First-principles data

ScZrNi10 (No. 47) by r2SCAN meta-GGA → electronic density of states at the Fermi level N(EF) 0.72 per eV per atom
UFeAs (C2/m) by r2SCAN meta-GGA → electronic density of states at the Fermi level N(EF) 0.074 per eV per atom
ZrMoMn4 (No. 216) by r2SCAN meta-GGA → electronic density of states at the Fermi level N(EF) 0.63 per eV per atom
Mg3TiAu4 (No. 47) by r2SCAN meta-GGA → electronic density of states at the Fermi level N(EF) 0.38 per eV per atom
HfTa3Ga2 (No. 42) by r2SCAN meta-GGA → electronic density of states at the Fermi level N(EF) 0.51 per eV per atom
CeRuSn (No. 12) by r2SCAN meta-GGA → electronic density of states at the Fermi level N(EF) 0.60 per eV per atom
Rh2VTe6 (No. 12) by r²SCAN+rVV10 → electronic density of states at the Fermi level N(EF) 0.38 per eV per atom
Ag4AuF (No. 123) by r2SCAN meta-GGA → electronic density of states at the Fermi level N(EF) 0.20 per eV per atom
ScPtSi3 (No. 10) by r2SCAN meta-GGA → electronic density of states at the Fermi level N(EF) 0.24 per eV per atom
LaYAuGa (F-43m) by r2SCAN meta-GGA → electronic density of states at the Fermi level N(EF) 0.50 per eV per atom
Sr2Pt6GeP (No. 59) by r2SCAN meta-GGA → electronic density of states at the Fermi level N(EF) 0.43 per eV per atom
LaNi2Zn10 (No. 69) by r2SCAN meta-GGA → electronic density of states at the Fermi level N(EF) 0.41 per eV per atom
Sr2Ir2Ge2B (C2/m) by r2SCAN meta-GGA → electronic density of states at the Fermi level N(EF) 0.29 per eV per atom
Ca2CoNi3Ge4 (No. 115) by r2SCAN meta-GGA → electronic density of states at the Fermi level N(EF) 0.44 per eV per atom
Ag3GaAl2 (No. 59) by r2SCAN meta-GGA → electronic density of states at the Fermi level N(EF) 0.25 per eV per atom
CoPt4 (No. 166) by r2SCAN meta-GGA → electronic density of states at the Fermi level N(EF) 1.14 per eV per atom
Ca2PtGe3 (No. 191) by r2SCAN meta-GGA → electronic density of states at the Fermi level N(EF) 0.23 per eV per atom
K8CaSe6 (I-42m) by r²SCAN+rVV10 → electronic density of states at the Fermi level N(EF) 0.28 per eV per atom
Ba4RhAg (No. 15) by r2SCAN meta-GGA → electronic density of states at the Fermi level N(EF) 0.30 per eV per atom
LaAg10Al2 (No. 69) by r2SCAN meta-GGA → electronic density of states at the Fermi level N(EF) 0.41 per eV per atom
PtGe2 (No. 58) by r2SCAN meta-GGA → electronic density of states at the Fermi level N(EF) 0.34 per eV per atom
BaCu9Ge4 (No. 140) by r2SCAN meta-GGA → electronic density of states at the Fermi level N(EF) 0.18 per eV per atom
Nb5Sn (No. 65) by r2SCAN meta-GGA → electronic density of states at the Fermi level N(EF) 0.82 per eV per atom
CaAgAl4 (No. 12) by r2SCAN meta-GGA → electronic density of states at the Fermi level N(EF) 0.37 per eV per atom